Computed values

Compound  Case  Method  Remark  Result
missing oxygen atom in amorphous In-Zn oxide with an In-to-Zn atomic ratio of 1:3  E_F = E_CBM, μ = ½E(O₂)  DD-PBE0  a learned potential made the glass; not checked against measurements  sample-to-sample standard deviation of the lowest-energy-site formation energy, charge state +2 0.31 eV
interstitial H in amorphous Ga-Zn oxide (Ga:Zn = 1:5)  Fermi level at the conduction band minimum, against ½H2  r²SCAN  a learned potential made the glass; not checked against measurements  sample-to-sample standard deviation of the lowest-energy-site formation energy, charge state +1 0.19 eV
interstitial H in amorphous In-Ga-Sn-Zn oxide (In:Ga:Sn:Zn = 2:1:1:2)  Fermi level at the conduction band minimum, against ½H2  HISS  a learned potential made the glass; not checked against measurements  sample-to-sample standard deviation of the lowest-energy-site formation energy, charge state +1 0.25 eV; standard deviation across samples of the formation energy at the most stable site in charge state -1 (hydride only for charge -1) 0.36 eV